First-principles data

## hcp Au (space group P63/mmc)
PBE results
remark: without LO-TO splitting
top optical phonon: 132 cm-1

## ordered In0.5Al0.5P0.5As0.5 (space group P3m1, #156)
GFN1-xTB (tight binding) results
lowest optical phonon at the zone centre (negative if imaginary): 16.81 cm⁻¹

## TiBiAl2O6 (space group R32, #155)
PBE results
net moment: 0.10 μB/atom

## SnSi6C7 (space group R3m, #160)
PBEsol results
volume: 11.1 Å³/atom